Formula  Symmetry  Case  Functional  Remark  Result
ReO3-type O<sub>3</sub>W  -  Re<sub>W</sub>, 1 of 8 replaced  r2SCAN  -  a-axis lattice constant 3.790 Å; mean dopant–neighbour distance over the 6 closest atoms 1.864 Å; per-atom volume change ΔV/V<sub>0</sub> -0.488 %
orthorhombic Al<sub>2</sub>Cu<sub>3</sub>Zn  Imma, No. 74  -  vdW-DF2  -  density of states within about 0.4 eV of the Fermi energy 0.204 states/eV per atom
tetragonal Mg<sub>5</sub>SrY<sub>4</sub>  P4/mmm, No. 123  -  r2SCAN  -  a-axis lattice constant 3.870 Å; c lattice constant 19.60 Å
trigonal BaLaPd<sub>2</sub>Sb<sub>2</sub>  P-3m1, No. 164  -  r2SCAN  -  a-axis lattice constant 4.609 Å; c lattice constant 9.102 Å
orthorhombic MoPd<sub>2</sub>  Immm, No. 71  -  PBEsol  -  mean atomic volume 14.5 Å3/atom
monoclinic Al<sub>5</sub>As<sub>5</sub>GaSb  Pm, No. 6  -  evGW0@r²SCAN  -  calculated widest gap in the density of states around E<sub>F</sub> 1.406 eV; calculated energy separation between the highest filled and lowest empty states 1.406 eV
hexagonal ordered Sn<sub>0.5</sub>Ge<sub>0.5</sub>  P6<sub>3</sub>mc, No. 186  -  PBEsol  -  mean atomic volume 28.5 Å3/atom
CaSb3  C2/m  neutral Sb vacancy (5-fold site), 32-atom cell, Sb-rich  r²SCAN+rVV10+SOC  doubtful: it includes the strain energy of another functional's geometry  formation energy 0.94 eV
VSnS2Se2  Cm  -  PBEsol+DMFT  -  largest persistent d-electron local moment in the paramagnet 0.949 Bohr magnetons; largest instantaneous d-shell magnetic moment 1.966 Bohr magnetons
monoclinic HfS<sub>2</sub>Te<sub>2</sub>V  P2/m, No. 10  nanosheet, thickness of 2 layers  r2SCAN  -  work function Φ 5.29 eV
monoclinic Li<sub>2</sub>S<sub>4</sub>ThTl<sub>2</sub>  C2/m, No. 12  Sb<sub>S</sub> (next to 1 Li), 1 of 16 replaced  r2SCAN  -  a-axis lattice constant 15.11 Å; lattice constant b 4.228 Å; c lattice constant 7.456 Å; mean distance between the dopant and the closest atom 2.901 Å; per-atom volume change ΔV/V<sub>0</sub> 1.726 %
hexagonal Hf<sub>6</sub>InPb  P-6m2, No. 187  -  r2SCAN  doubtful: the cell and its end members may not have kept one structure  excess enthalpy over a mechanical mixture of P63/mmc Hf<sub>3</sub>In and P63/mmc Hf<sub>3</sub>Pb -7.152 meV atom⁻¹